{"formula": "Na2TeF6", "sg": "P-31m", "case": "P-31m order with 33% unlike pairs", "xc": "LDA", "formation energy [eV per atom]": -2.2}
{"formula": "Pd2Nb", "sg": "Immm", "xc": "HSE06", "volume [Å³ per atom]": 15}
{"formula": "Al2In3N3P2", "sg": "Cm", "xc": "PET-OMat-S (machine-learned potential)", "volume [Å³ per atom]": 17}
{"formula": "Ir4Sb4SeS3", "sg": "R3", "xc": "PBEsol", "formation energy [eV per atom]": -0.5}
{"formula": "TaYN2O", "sg": "Fmmm", "xc": "LDA", "remark": "doubtful: it includes the strain energy of another functional's geometry", "formation energy [eV per atom]": -2.3}
{"formula": "Mo2W2S2Te5Se", "sg": "Cm", "xc": "rev-vdW-DF2", "electron effective mass [electron masses]": 0.62}
{"formula": "SnCr8", "sg": "I4/mmm", "xc": "PBEsol", "density of states within about 0.2 eV of the Fermi level [states/eV per atom]": 1.332}
{"formula": "GaAlIn2Se6", "sg": "P1", "xc": "BEEF-vdW", "electron effective mass [electron masses]": 0.17}
{"formula": "ZnMg3Se3Te", "sg": "Pmm2", "case": "on the lattice of Cd3ZnSe3Te", "xc": "MN12-SX", "calculated band gap [eV]": 2.4}
{"formula": "NiCuRu4", "sg": "P3m1", "xc": "PET-OMat-S (machine-learned potential)", "volume [Å³ per atom]": 13}
{"formula": "ZnHg2PbSe4", "sg": "Pm", "xc": "HSE06", "remark": "doubtful", "calculated smallest direct gap [eV]": 0.774}
{"formula": "Ba2BiTaO6", "sg": "R-3", "xc": "r²SCAN", "electron effective mass [electron masses]": 0.50}
{"formula": "Mn5VTa4", "sg": "P4/mmm", "xc": "HSE06", "elastic constant C33 [GPa]": 532.9, "elastic constant C44 [GPa]": 123.4, "Poisson's ratio (Hill average)": 0.250, "longitudinal speed of sound in a polycrystal [km/s]": 5.995, "transverse speed of sound in a polycrystal [km/s]": 3.461, "elastic Debye temperature [K]": 478.9}
{"formula": "MgPb5Se3Te3", "sg": "P3m1", "xc": "PBEsol", "calculated smallest direct gap [eV]": 0.475}
{"formula": "As3SeS2Cl3", "sg": "P1", "case": "P1 order with 40% unlike pairs", "xc": "rVV10", "density [g/cm³]": 3.670, "mean distance to the nearest neighbour [Å]": 2.508, "lattice constant a [Å]": 6.549, "lattice constant b [Å]": 6.578, "lattice constant c [Å]": 12.05}
{"formula": "KHgTlCl6", "sg": "P312", "xc": "PBEsol", "volume [Å³ per atom]": 30}